When gaseous POI2 (name: diiodooxophosphorus) is calculated with ωB97X-D3(BJ), the P–O interatomic distance is 1.470 Å, the centre-to-ligand P–I distance is 2.417 Å, the angle subtended at P by two I atoms is 106 deg and the I-P-O bond angle is 114 deg. When aqueous [PH(O)2-OPH(O)2]²⁻ (prior to attack on the bond marked by the dash) is calculated with B3LYP-D4/C-PCM (remark: continuum solvation is poor at so high a charge), the d(P–O) for the bond to the leaving group is 1.640 Å. When gaseous POCl3 is calculated with PBE0-D3(BJ), the r(P-O) between the central atom and the ligand is 1.451 Å, the r(P-Cl) between the central atom and the ligand is 1.998 Å, the IAO net atomic charge on the central phosphorus atom is 1.56 e and the net Bader charge on the P center is 3.17 e. When the intermediate in the aqueous cleavage of the P-O bond of PO(OH)2-OPO(OH)2 (a cluster model of phosphosilicate glass) by OH⁻ (3 further explicit waters, etchant at 1 mol/L, dissociative path; at this point: with the bond broken and nothing in its place) is calculated with B3LYP-D4/C-PCM, the d(P–O) for the bond to the leaving group is 4.343 Å. When gaseous POF⁻ (doublet, anion of: fluorooxophosphorus) is calculated with ωB97X-D3(BJ), the P–O interatomic distance is 1.514 Å, the P–F interatomic distance is 1.694 Å and the F-P-O bond angle is 106 deg. We ran B3LYP-D4/C-PCM on the first transition state in the aqueous cleavage of the P-O bond of PO(OH)2-OSi(OH)3 (a cluster model of phosphosilicate glass) by HF2⁻ (3 further explicit waters, etchant at 1 mol/L, associative path; at this point: P-F forms and H transfer) and found that its d(P–O) for the bond to the leaving group is 1.625 Å, its absolute value of the imaginary frequency is 222 cm⁻¹, its d(P–F) of the forming bond is 2.103 Å and its forming bond–leaving group bond angle is 170 deg.